Simulation summary

DFT-r2SCAN predicts that MnSeI (Pmmn) has a V/N of 29.8 Å³/atom.
r2SCAN+D4 gives As3PTeS4 (P2_1/m, no. 11) an E_f of -0.12 eV per atom.
r2SCAN+D4 gives BiSeBr (Pnma, no. 62) a theoretical density of 6.71 g cm⁻³ and a formation energy with respect to competing phases of -20 meV/atom. Experimentally, it has a density of 6.94 g/cm³ (298 K, X-ray).
DFT-PBE predicts that Mg4Bi3 (R3c) has a net magnetic moment μ of 0.00 Bohr magnetons per atom.
r2SCAN+rVV10 gives Ba5O3I4 (Imm2, no. 44) an O-p weight at the VB edge of 78 %.
DFT-r2SCAN predicts that Ca2La2O3Te2 (I4/mmm, no. 139) has a theoretical density of 5.42 g cm⁻³, a formation energy with respect to competing phases of 153 meV/atom and a cohesive energy of the solid of 5.61 eV per atom.
r2SCAN+U gives Fe5(OH)2F8 (Cm, no. 8) a theoretical density of 4.05 g cm⁻³ and a formation energy with respect to competing phases of 34 meV/atom.
DD-r2SCANH with spin-orbit coupling predicts that RbLuSe2 (R-3m, no. 166) has a calculated band gap of 3.23 eV.